DFT results

GST-124 [R-3m, rhombohedral], neutral vacant antimony site, 28-atom cell, chemical potentials of the pure elements by GGA-PBE => energy of formation 0.61 eV
ordered TiSi0.75Ge0.25 [Fmmm, orthorhombic] by vdW-DF-cx => electronic density of states near the Fermi level (within about 0.4 eV) 0.610 states/eV per atom